formula	space group	system	experiment	theory	remark	result
Ge3Te4	R-3m	-	-	DFT (r2SCAN)	-	density 6.16 g cm⁻³; energy relative to competing phases 47 meV/atom; cohesive energy E_c 2.97 eV atom⁻¹; N(E_F) 0.62 per eV per atom
monoclinic Sc₃Te₂Se₂	No. 12	(0 0 1) facet	-	DFT (r2SCAN)	-	E_ad (intact NH₃, r2SCAN) -1.25 eV
trigonal BaIn₂Ge₂	No. 164	-	-	DFT (r2SCAN)	-	shear modulus μ 27 GPa; Young modulus 69 GPa
orthorhombic NaP	No. 19	-	-	the study of doping limits (r2SCAN+rVV10, against HSE06's band edges)	-	n-type pinning energy below the CBM 0.169 eV; p-type dopability limit above the valence band edge -0.49 eV
orthorhombic Ca₂Pt₄Zn₃	No. 64	(0 4 1) facet	-	DFT (r2SCAN)	-	surface formation energy 1.19 J/m2
monoclinic AgMgGaTe₃	No. 8	-	-	the study of doping limits (r2SCAN, against HSE06's band edges)	-	n-type pinning energy below the CBM 0.26 eV; p-type dopability limit above the valence band edge -0.04 eV
rhombohedral Sc₃SbO₆	No. 148	-	-	DFT (r2SCAN)	-	shear modulus μ 63 GPa; Young modulus 168 GPa
cubic Ni₄TiGeO₈	No. 216	start: r²SCAN	-	DFT (r2SCAN)	-	energy gap E_g of the r²SCAN calculation used as input to G₀W₀ 2.36 eV
ilmenite MgTiO₃	-	-	-	G0W0 from r2SCAN	-	calculated E_g,dir − E_g (G0W0, no excitonic effects) 0.02 eV
monoclinic Cd₂Si₂As₃P	No. 5	-	-	DFT (r2SCAN)	-	bulk modulus 72 GPa
chalcopyrite ZnSiAs₂	-	-	-	DFT (r2SCAN)	-	bulk modulus 77 GPa
tetragonal TlSe	-	-	formation enthalpy -61.3 kJ/mol (298 K)	r2SCAN+rVV10	-	formation enthalpy -0.37 eV atom⁻¹
monoclinic In₂ZrSe₃	No. 11	-	-	DFT (r2SCAN)	-	formation enthalpy -0.98 eV atom⁻¹
rhombohedral Ra₁₂CaAu₇	No. 148	-	-	DFT (r2SCAN)	-	total magnetic moment per atom 0.00 μB/atom
rhombohedral ZrSnO₃	No. 148	-	-	QSGW	-	minimum direct band gap (QSGW) 5.41 eV
YScZn	P4/nmm	-	-	DFT (r2SCAN)	-	average volume per atom 23.5 Å^3/atom
rhombohedral MgAl₂Se₂S₂	No. 166	-	-	DFT (r2SCAN)	-	formation enthalpy -1.28 eV atom⁻¹
LaSc4Au5	P4/mmm	-	-	r2SCAN+rVV10	-	formation enthalpy -0.84 eV atom⁻¹
orthorhombic VCoP	No. 62	(2 1 0) facet	-	DFT (r2SCAN)	-	E_ad (intact NH₃, r2SCAN) -1.16 eV
Mo5Be2B4	Cmmm	-	-	DFT (r2SCAN)	-	formation enthalpy -0.44 eV atom⁻¹
TlAgCd2Se4	I-42m	-	-	DFT (r2SCAN)	-	average volume per atom 29.0 Å^3/atom
rhombohedral Ni₂Te₄Br	No. 166	-	-	r2SCAN+rVV10	-	total magnetic moment per atom 0.00 μB/atom
orthorhombic HfTaN₂	No. 57	selenium at an interstitial site	-	DFT (r2SCAN)	with one N atom pushed out of its site	relaxation volume Ω_rel of an interstitial selenium atom 28.9 Å^3
rhombohedral Bi₃InO₆	No. 148	-	-	DFT (r2SCAN)	-	r2SCAN high-frequency relative permittivity 5.20